Simulation summary

a freestanding (101)-oriented HfO₂ thin film 4 cation layers thick, cut from the ferroelectric orthorhombic Pca2_1 phase (c as the polar axis, 1×2 slab, 1 O²⁻ removed from the negative side and placed on the positive side in each 73 Å² cell) was studied in HSE06 on r²SCAN+rVV10 geometries (remark: this method missed its lab check; it may have no barrier to the lower form; only metastable; the k-mesh can miss a band edge), where its ionisation energy from the bulk band edge (polarisation's positive face) equals 7.73 eV and its IP (bulk VBM, P⁻ surface) equals 7.76 eV.
Within one-shot HSE06 on r²SCAN+rVV10 orbitals and geometries, a free-standing (001) film of 6 cation layers cut from tetragonal (P42/nmc) Hf0.5Zr0.5O2 (indexed on a 3.6 × 3.6 × 5.2 Å cell, Hf and Zr in alternate planes, with 2 × (O added as a peroxide) on each face per 26 Å² cell) (remark: this method missed its lab check; the k-mesh can miss a band edge) is found to have an IE from the bulk valence band edge (two-face mean) of 10.11 eV.
Within r²SCAN+rVV10, a free-standing (112) slab of tetragonal (P42/nmc) ZrO₂ with 8 cation layers (indexed to lattice parameters 3.6, 3.6 and 5.2 Å, peroxo groups on both faces, from 3 added O per 37 Å² cell on each) (remark: not checked against measurements; the k-mesh can miss a band edge) is found to have an ionization energy averaged over both surfaces of 7.23 eV, an electron affinity averaged over both surfaces of 4.24 eV and a calculated band gap Eg (counting any surface states) of 3.0 eV.